{"compound": "reactant complex of the gas-phase protolysis Ir(Me-amd)(CO)2 + CH3OH → Ir(CH3O)(CO)2 + HMe-amd", "system": "singlet; HMe-amd: N,N'-dimethylacetamidine, Me-amd: N,N'-dimethylacetamidinate", "method": "r2SCAN-D4//ωB97X-D3(BJ)", "remark": "not checked against measurements", "enthalpy at 298 K relative to the separated reactants [kJ/mol]": -28.9}
{"compound": "transition state in the aqueous oxidation of the Si-Si bond of SiH3-SiH3 (a cluster model of silicon) by H2SO5", "system": "3 further explicit waters, etchant at 1 mol/L, its parts already together, one-step oxidation; at this point: 2 Si-O bonds form, Si-Si breaks, O-O breaks and 2 H transfers", "method": "ωB97M-V/SMD//B3LYP-D4", "intrinsic atomic orbital charge on the leaving Si [e]": 0.35, "Si-O Wiberg bond order (forming bond)": 0.39}
{"compound": "Al(CH₃)₂ on Al-terminated RuAl(100) with 2.5 acac nm⁻² preadsorbed", "system": "1.61 nm² cell, acac: acetylacetonate", "method": "r2SCAN+rVV10//rev-vdW-DF2", "remark": "the same calculation in rev-vdW-DF2 missed its lab check on clean surfaces; the clean surface's cell may differ in width", "change in adsorption energy from the clean surface (positive if weaker) [eV]": -0.37}
{"compound": "gas-phase ligand exchange Ru(EtCp)(dmpd) + AlCl3 → Ru(EtCp)Cl + Al(dmpd)Cl2", "system": "dmpd: 2,4-dimethylpentadienyl", "method": "transition-state theory with Eckart tunneling on PW6B95-D3(BJ)//ωB97X-D3(BJ)", "remark": "not checked against measurements; in ωB97M-V at 300 °C it's limited by the products' separation, so only an upper bound; overstated, as the saddle lies below the reactants; the pair may be trapped as a complex", "log10 of the rate constant in cm³ molecule⁻¹ s⁻¹ (100 °C, high-pressure limit)": -29.3, "log10 of the rate constant in cm³ molecule⁻¹ s⁻¹ (200 °C, high-pressure limit)": -24.7, "log10 of the rate constant in cm³ molecule⁻¹ s⁻¹ (300 °C, high-pressure limit)": -21.7, "log10 of the rate constant in cm³ molecule⁻¹ s⁻¹ (400 °C, high-pressure limit)": -19.6}
{"compound": "reaction Ni(CH2CHCH2)(Cp)* → Ni(cyclo[CCHCHCHCH])(CH2CHCH2)* + H* on Ni/Si-terminated NiSi(111) precovered with 1.7 CH2CHCH2 per nm²", "system": "periodic surface cell of 1.16 square nanometres", "method": "rev-vdW-DF2", "remark": "this method missed its lab check on clean surfaces' barriers; the barrier may be far too high, as the path may not begin at the reactant's lowest pose; it binds differently on the clean surface", "energy of the transition state less that on the clean surface, both relative to the gas [eV]": -0.06}
{"compound": "the reaction TaF5* → TaF4* + F* on Si-terminated TaSi2(10-12) precovered with 3.9 N(CH3)2 per nm²", "system": "1.53 nm² cell", "method": "harmonic transition-state theory on RPBE//rev-vdW-DF2", "remark": "the layer rearranges into a higher form than its reference, and a lower one may exist; may be too fast, as any rise to the separated fragments isn't counted", "log10 of the reaction probability per collision from the gas (300 °C, if the layer doesn't block it)": -33.1}
{"compound": "tetragonal molybdenum silicide MoSi₂", "space_group": "I4/mmm, #139", "system": "molybdenum-site yttrium (Y_Mo)", "method": "DFT (r2SCAN)", "remark": "not checked against measurements; may not be converged with the cell's size", "solution energy (against bulk Y and bulk Mo) [eV]": 3.89}
{"compound": "anatase TiO₂", "system": "titanium-site cobalt (Co_Ti), charge +2, spin 3/2, about C1 symmetry, nucleus: O with 1 Co at 1.83 Å and 2 Ti at 2.16 to 2.32 Å, 1.83 Å from the atom with the most spin", "method": "hybrid DFT (HSE06)", "remark": "a lower, rearranged state exists", "principal ¹⁷O hyperfine value (smallest in size) [MHz]": 21.4, "principal ¹⁷O hyperfine value (middle in size) [MHz]": 23.2, "principal ¹⁷O hyperfine value (largest in size) [MHz]": -107, "core-polarization part of the isotropic ¹⁷O hyperfine coupling [MHz]": 37.0}
{"compound": "La-doped, O-deficient tetragonal HfO₂ (P42/nmc) with La on 6.25% of cation sites and compensating vacancies on 1.56% of O sites", "system": "in-plane lattice fixed to the polar phase's (001) plane at 0% biaxial strain, most stable orientation of this phase, one Hf₃₀La₂O₆₃ special quasirandom structure", "method": "DFT (PBEsol)", "remark": "the same calculation in r2SCAN+rVV10 missed its lab check; the tetragonal cell is distorted, and is tetragonal only on average", "energy relative to the polar Pca21 film [meV per formula unit]": 48.5}
{"compound": "H-covered AlN(000-1)", "system": "reaction GaCH3(g) + H* → GaH(CH3)* (insertion in a surface bond) at a surface N atom, H on three top atoms in four, 1.00 nm² cell", "method": "HSE06-D3(BJ)//r2SCAN+rVV10", "remark": "not checked against measurements", "adsorption energy before reaction (negative if bound) [eV]": -1.37, "reaction energy (from the separated reactants to the product) [eV]": -1.64}
{"compound": "lone Bi adatom at a square-microfaceted A step on Ti(0001)", "method": "transition-state theory on PBEsol", "remark": "the same calculation in r2SCAN+rVV10 missed its lab check on barriers; the prefactor is assumed, and may be tenfold off; only a scale, as the barrier is under 3 kT", "rate per path of descending the step by exchange (100 °C) [s⁻¹]": 7e+10, "rate per path of descending the step by exchange (250 °C) [s⁻¹]": 1.4e+11, "rate per path of descending the step by exchange (400 °C) [s⁻¹]": 2.1e+11}
{"compound": "thermal ALD of CoAl on Al/Co-terminated CoAl(110) from Co(iPr-amd)2, then Al(N(CH3)2)3, then H2", "system": "doses: 10 Pa for 2 s then 100 Pa for 10 s then 100 Pa for 10 s, with 5 s purges, iPr-amd: N,N'-diisopropylacetamidinate", "method": "a mean-field microkinetic model on r2SCAN+rVV10//rev-vdW-DF2 (worse than guessing on published processes)", "remark": "this model missed its lab check; the precursor already loosens a ligand as it lands; the model has no sink for the precursor's carbon, so any that stays limits growth; the precursor may be bound too weakly, as this method favours another spin; the slab's lower magnetic state isn't used; no growth of CoAl, with solid AlN favoured; that may be false, as this functional puts deposition too far uphill; not yet steady", "net Al growth per cycle (200 °C) [atoms/nm²]": 0.17}
{"compound": "amorphous In-Ga-Zn oxide (In:Ga:Zn = 1:1:2)", "system": "Ga atom (bonded to 4 O; 3.82 Å from the defect) at an O vacancy holding one H (charge +1; as H on metal; the missing O was bonded to 1 In, 1 Ga and 2 Zn; nearest metals Ga at 1.8 Å, Zn at 2.2 Å, In at 2.5 Å, Zn at 2.9 Å and Ga at 3.2 Å)", "method": "DFT (r2SCAN)", "remark": "such values missed their lab check; a learned potential made the glass", "quadrupole coupling C_Q of ⁷¹Ga [MHz]": -11.2, "field-gradient asymmetry η": 0.48}
{"compound": "the aqueous cleavage of the Si-Si bond of SiH2(SiH3)-SiH3 (a cluster model of silicon) by water", "system": "6 further explicit waters, in pure water, direct path with no adduct", "method": "ωB97M-V/SMD//B3LYP-D4", "remark": "this method missed its lab check; in ωB97M-V/SMD it lies below a neighboring minimum, so is no barrier from that side", "Gibbs energy of the second transition state relative to the separated reactants (H transfer, 25 °C) [kJ/mol]": 113.4}
{"compound": "monoclinic HfO2", "space_group": "P21/c", "system": "C on O's site next to Zr on Hf's site, charge +1, spin 1/2, on the O site with 3 Hf at a mean 2.08 Å, about C1 symmetry, nucleus: O with 2 Hf at 2.04 to 2.13 Å and 1 Zr at 2.10 Å, 2.74 Å from the atom with the most spin", "method": "hybrid DFT (HSE06)", "principal ¹⁷O hyperfine value (smallest in size) [MHz]": -2.45, "principal ¹⁷O hyperfine value (middle in size) [MHz]": -2.79, "principal ¹⁷O hyperfine value (largest in size) [MHz]": -14.7, "core-polarization part of the isotropic ¹⁷O hyperfine coupling [MHz]": 3.10}
{"compound": "alpha-Al₂O₃", "system": "oxygen-site arsenic (As_O), spin-polarized, total moment 1 μB at charge state 0 and 0 μB at charge state -1", "method": "DFT (r2SCAN)", "mass-weighted displacement ΔQ between the charge states (0/-1) [amu^½ Å]": 1.25, "largest displacement of an atom between the charge states (0/-1) [Å]": 0.12}
{"compound": "H-covered Ge(110)", "system": "neutral Se atom on Ge's site, 1.36 nm² cell", "method": "rev-vdW-DF2//r2SCAN+rVV10", "remark": "r2SCAN+rVV10 missed its lab check; the dopant has lost some of that site's bonds", "segregation energy from the sixth atomic layer to the top atomic layer (negative if favourable) [eV]": -0.71, "segregation energy from the sixth atomic layer to the top atomic layer, with that site's H gone to the gas as ½ H2 (negative if favourable) [eV]": -1.08}
{"compound": "amorphous In-Zn oxide (In:Zn = 1:1)", "system": "O atom (bonded to 2 In and 2 Zn at 1.98 to 2.12 Å), defect-free, quenched sample 5", "method": "LAK on r2SCAN geometries", "remark": "such values missed their lab check; a learned potential made the glass", "quadrupole coupling C_Q of ¹⁷O [MHz]": 3.13}
{"compound": "wet-chemical oxidation of the Si-C bond of Si(OH)₂F-CH₃ (low-k organosilicate cluster model) by aqueous HO₂⁻", "system": "stepwise oxidative pathway, 1 M etchant, 3 added explicit waters", "method": "PBE0-D3(BJ)/SMD//B3LYP-D4", "remark": "this method missed its lab check", "Gibbs energy of the reactant complex relative to the separated reactants (25 °C) [kJ/mol]": -19.9, "Gibbs energy of the first transition state relative to the separated reactants (Si-O forms, 25 °C) [kJ/mol]": 20.0, "Gibbs energy of the intermediate relative to the separated reactants (adduct, 25 °C) [kJ/mol]": 0.3, "Gibbs energy of the second transition state relative to the separated reactants (C-O forms, Si-C breaks, O-O breaks and H transfer, 25 °C) [kJ/mol]": 92.8, "Gibbs energy of the product complex relative to the separated reactants (25 °C) [kJ/mol]": -339.6}
{"compound": "trigonal tungsten carbide W₂C", "space_group": "P-31m, #162", "system": "tungsten-site osmium (Os_W), chemical potentials bounded by the elemental phases or spontaneous vacancy formation, competing compounds not considered", "method": "DFT (r2SCAN)", "remark": "not checked against measurements", "solution energy (W-rich, Os from bulk Os) [eV]": 1.12, "solution energy (C-rich, Os from bulk Os) [eV]": 1.08}
{"compound": "short-circuited TiN(111)/Pca2_1-Hf₀.₅Zr₀.₅O₂(001)/TiN(111) heterostructure with each electrode terminated by its Ti plane", "system": "8 cation planes thick, ordered alloy, rock-salt TiN strained to fit the film, abrupt single-domain model, polarization counted from cubic fluorite, with 1/2 O added and 1/2 H added for each outermost cation at its top interface, polarized away from the top interface", "method": "PBEsol on r2SCAN+rVV10 geometries", "remark": "not checked against measurements; the film became distorted at an interface; the reference film became distorted at an interface", "shift of the top interface's electron barrier from the stoichiometric interface's [eV]": -0.12}
{"compound": "monoclinic (P21/c) HfO₂ with Y on 6.25% of cation sites and H on 3.12% of anion sites", "system": "zero stress, one Hf₃₀Y₂O₆₂H₂ special quasirandom structure (SQS)", "method": "DFT (r2SCAN)", "remark": "not checked against measurements", "energy relative to the polar Pca21 phase [meV per formula unit]": -53.5}
{"compound": "decomposition of CO* into C* and O* over Ir(111) with a pre-existing adlayer of 7.8 CO/nm²", "system": "periodic surface cell of 1.03 square nanometres", "method": "rev-vdW-DF2", "remark": "not checked against measurements; the layer rearranges into a higher form than its reference, and a lower one may exist", "reaction energy (each species adsorbed separately) [eV]": 1.41}
{"compound": "gas-phase dissociative ionization e⁻ + SeMe(NHtBu) → SeMe + NHtBu⁺ (rearranged) + 2 e⁻", "method": "PBE0-D3(BJ)//ωB97X-D3(BJ)", "remark": "not checked against measurements", "thermochemical threshold energy at 0 K [eV]": 7.17}